isolated Ir adatom at the B-type step (triangular microfacet) on Al(111) | r2SCAN+rVV10 (remark: this method missed its lab check on metal adatoms; one such structure, met by chance) | adsorption energy from the free atom, once it has entered or rearranged the surface -8.997 eV